Calculated properties

Mo dopant on the interfacial Ti site of the TiSi(101)/Si(001) contact, 1.69×10¹⁴ cm⁻² by r2SCAN (remark: an idealized interface; this method failed its lab check) → segregation energy from bulk TiSi -0.11 eV, ΔΦ_Bn (doped − undoped) -0.07 eV
fluorine interstitial at the interface between In0.5Ga0.5As and the InP(001) substrate, 1.43×10¹⁴ cm⁻² by HSE06 → segregation energy from bulk InP -0.20 eV, segregation energy from bulk In0.5Ga0.5As -0.17 eV, impurity transfer energy from bulk InP to bulk In0.5Ga0.5As -0.03 eV
Se-doped type-A NiSi2/Si(111) interface (Se on Si site), 1.95×10¹⁴ cm⁻² by HSE06 (remark: a lone dopant may differ; an idealized interface; the same calculation in r2SCAN failed its lab check) → energy of segregation from the silicon interior to the interface -1.18 eV, segregation energy from bulk NiSi2 -1.23 eV, relative solute energy in bulk NiSi2 (solute in bulk Si taken as zero) 0.04 eV, ΔΦ_Bn (doped − undoped) -0.38 eV
interfacial carbon impurity on silicon lattice sites, CoSi2(001) on Si(001), with half a monolayer of cobalt, 1.69×10¹⁴ cm⁻² by r2SCAN (remark: another sort of site lies lower; the contact is strongly strained; a lone dopant may differ; an idealized interface; this method failed its lab check) → energy of segregation from the silicon interior to the interface -0.14 eV, segregation energy from bulk CoSi2 -2.44 eV, relative solute energy in bulk CoSi2 (solute in bulk Si taken as zero) 2.29 eV